Simulation summary

| Formula | Symmetry | System | Theory | Remark | Result |
|---|---|---|---|---|---|
| anatase (TiO₂) | - | point defect Ni(Ti) | HSE | this charge state isn't settled | distance from the Ni atom to its nearest neighbour, O (charge -2) 2.01 Å; displacement of the Ni atom from the lattice site (charge -2) 0.00 Å; distance from the Ni atom to its nearest neighbour, O (charge -4) 2.01 Å; displacement of the Ni atom from the lattice site (charge -4) 0.01 Å |
| bixbyite In₂O₃ | Ia3̄, cubic | point defect Niᵢ | r²SCAN | - | distance from the Ni atom to its nearest neighbour, O (charge +4) 1.93 Å; distance from the Ni atom to its nearest neighbour, O (charge +3) 1.93 Å; distance from the Ni atom to its nearest neighbour, O (charge +2) 2.08 Å |
| Pb₂ZrTiO₆ | R3m, rhombohedral | point defect Niᵢ | HSE | - | distance from the Ni atom to its nearest neighbour, O (charge +4) 1.85 Å; distance from the Ni atom to its nearest neighbour, O (charge +3) 1.86 Å; distance from the Ni atom to its nearest neighbour, O (charge +2) 1.99 Å; distance from the Ni atom to its nearest neighbour, O (charge +1) 2.05 Å; distance from the Ni atom to its nearest neighbour, O (charge 0) 1.90 Å |
| monoclinic HfO2 | P21/c | interstitial Ni | DD-RSH-CAM | - | distance from the Ni atom to its nearest neighbour, O (charge +4) 1.82 Å; distance from the Ni atom to its nearest neighbour, O (charge +2) 1.93 Å; distance from the Ni atom to its nearest neighbour, O (charge +1) 1.97 Å; distance from the Ni atom to its nearest neighbour, O (charge 0) 1.92 Å |
| wurtzite BeO | - | point defect Ni(Be) | r²SCAN | - | distance from the Ni atom to its nearest neighbour, O (charge +2) 1.80 Å; displacement of the Ni atom from the lattice site (charge +2) 0.27 Å; distance from the Ni atom to its nearest neighbour, O (charge +1) 1.80 Å; displacement of the Ni atom from the lattice site (charge +1) 0.05 Å; distance from the Ni atom to its nearest neighbour, O (charge 0) 1.87 Å; displacement of the Ni atom from the lattice site (charge 0) 0.12 Å |
| t-ZrO₂ | - | point defect Ni(Zr) | r²SCAN | - | distance from the Ni atom to its nearest neighbour, O (charge -3) 1.91 Å; displacement of the Ni atom from the lattice site (charge -3) 1.18 Å |